crystal; symmetry; theory; remark; ΔH_mix relative to CdAlSbS (R3m) and CdAlSbO (R3m) [meV/atom]
Cd3Al3Sb3S2O; Cm; PBEsol+D3(BJ); doubtful: it includes the strain energy of another functional's geometry; 5.160